Crystal, Symmetry, Method, a [angstrom], Lattice parameter b [angstrom], Mass density [g/cm^3], Mean distance to the closest neighbouring atom [angstrom], Angle β between the conventional lattice vectors a and c [degrees]
SrBaO4, "C2/m, No. 12", DFT (PBEsol), 6.542, 5.133, 5.183, 1.840, 91.78